Simulation summary

When Mn2CoSn (space group F-43m) (+2% (111) biaxial strain) is calculated with SCAN (remark: doubtful: the run may have ended in a false, metastable or unconverged electronic or spin state), the spin polarisation near the Fermi level is 60.67 % and the largest on-site spin moment is 3.834 μ_B.
When Al4CS2O2 (space group Cmc21) is calculated with DD-RSH-CAM, the computed band gap Eg is 3.5 eV.
When SiGeN2O (space group P1) (+1.5% biaxial strain in the (001) plane) is calculated with DFT (r2SCAN), the computed band gap Eg is 4.0 eV.
When Ga2Al2BAs5 (space group R3m) is calculated with GFN1-xTB (tight binding) (remark: without LO-TO splitting), the highest phonon wavenumber at q = 0 (without LO–TO splitting) is 587 1/cm.
When YSeF (space group P4/nmm) is calculated with hybrid DFT (HSE06), the computed band gap Eg is 2.1 eV.
When V2Mo2SSe7 (space group P3m1) is calculated with rev-vdW-DF2 (remark: doubtful: it includes the strain energy of another functional's geometry), the E_f is -0.7 eV per atom.
We ran DD-r²SCANH on In3AlP2As2 (space group Amm2) (uniaxially strained by +0.5% along [001]) and found that its computed band gap Eg is 1.5 eV.
When KP3 (space group I4/mcm) is calculated with DFT (PBEsol), the E_f is 0.2 eV per atom.
We ran rigid-ion Morse (force field) on MgSnO3 (space group P21/m) (uniaxial strain ∥ [010]: -2.4%, transverse dimensions constant) and found that its lowest optical phonon frequency at Γ (imaginary shown as negative) is 98.97 1/cm.
We ran DFT (PBEsol) on Cs2BaMnBr6 (space group P-3m1) and found that its cell volume per atom is 40 A^3/atom.
When TaCoIr2 (space group I-4m2) is calculated with MACE-MPA-0 (machine-learned potential), the E_f is -0.4 eV per atom.
When GeSi3 (space group I-42d) is calculated with DFT (PBEsol), the lowest optical phonon frequency at Γ (imaginary shown as negative) is 107.2 1/cm.
When Ti6PdPt (space group Pm-3) (+2.25% (110) biaxial strain) is calculated with DFT (r2SCAN), the cell volume per atom is 16 A^3/atom.
When Ga4AlP2As3 (space group R3m) (+3% biaxial strain in the (0001) plane) is calculated with GFN1-xTB (tight binding), the E_strained − E_unstrained is 16.07 meV atom⁻¹ and the mean in-plane stress σ∥ (positive = tensile) is 3.555 GPa.
When KCaBN2 (space group I-4m2) is calculated with DFT (PBEsol), the E_f is -0.8 eV per atom.
We ran rVV10 on HfPtS3Te (space group P3m1) and found that its bulk elastic modulus is 41 GPa.
We ran DFT (r2SCAN) on Mg2Y2LuIn (space group P-3m1) (-0.75% (0001) biaxial strain) and found that its lattice strain Δd/d0 of the (0001) planes is 0.188 %.
We ran PET-MAD-S 1.6 (machine-learned potential) on K2SBr6 (space group Fm-3m) and found that its Hill-averaged shear modulus GH is 7.33 GPa, its Hill Young's modulus EH is 18.99 GPa, its elastic tensor component C11 is 21.23 GPa, its elastic tensor component C12 is 12.57 GPa, its elastic tensor component C44 is 10.43 GPa and its νH is 0.295.
We ran MACE-MPA-0 (machine-learned potential) on TiNbZn (space group Imm2) (remark: doubtful: it relaxed to a cell whose proportions differ from the given one's by over 8%) and found that its bulk elastic modulus is 129 GPa.
When Sc3AsS2Se4 (space group Cm) (uniaxially strained by +2.25% along [010]) is calculated with HSE03, the computed band gap Eg is 1.3 eV.
When Ti3Te (space group Pm-3n) is calculated with DFT (PBEsol), the average DOS within approximately ±0.2 eV of the Fermi level is 1.483 states/eV per atom, the Hill-averaged shear modulus GH is 25.50 GPa, the Hill Young's modulus EH is 71.78 GPa, the elastic tensor component C11 is 214.1 GPa, the elastic tensor component C12 is 86.59 GPa and the elastic tensor component C44 is 12.29 GPa.
When Ni2Pt (space group P-3m1) is calculated with PET-OMat-S (machine-learned potential), the cell volume per atom is 13 A^3/atom.
When Na3Ag2AuC6 (space group C2/m) is calculated with MACE-MPA-0 (machine-learned potential), the cell volume per atom is 19 A^3/atom.
We ran DFT (PBEsol) on Ba4SrO5 (space group I4/m) (shear strain of +3.38% between the [110] and [001] directions) and found that its low-frequency dielectric constant is 92.